- fcc iridium (110) surface with one adsorbed carbon atom per cell, 125 Å² surface cell: LAK + Boltzmann transport (remark: the same calculation in r2SCAN missed its lab check) diffusivity of surface scattering, 1 - p (0 if perfectly specular) 0.618, one surface's contribution to (ρ − ρ_0)d in a thick film, averaged over all current directions 4.38 μΩ cm nm, resistivity size-effect coefficient per surface, Δρ × t, thick-film limit, transport along [1-10] 3.40 μΩ cm nm, resistivity size-effect coefficient per surface, Δρ × t, thick-film limit, transport along [001] 5.37 μΩ cm nm, diffuse scattering cross-section per defect, σ_diff 16.9 Å², defect-induced increase in the resistivity-thickness product, scaled to a defect density of 1 nm⁻² 1.19 μΩ cm nm
- CsCl-type RhAl(110) with one adsorbed Ta atom per cell, 100 Å² surface cell: LAK + Boltzmann transport (remark: the same calculation in r2SCAN missed its lab check on pure metals; a wider cell would probably scatter more) diffusivity of surface scattering, 1 - p (0 if perfectly specular) 0.339, one surface's contribution to (ρ − ρ_0)d in a thick film, averaged over all current directions 9.94 μΩ cm nm, resistivity size-effect coefficient per surface, Δρ × t, thick-film limit, transport along [001] 12.63 μΩ cm nm, resistivity size-effect coefficient per surface, Δρ × t, thick-film limit, transport along [1-10] 7.29 μΩ cm nm, diffuse scattering cross-section per defect, σ_diff 24.1 Å², defect-induced increase in the resistivity-thickness product, scaled to a defect density of 1 nm⁻² 7.05 μΩ cm nm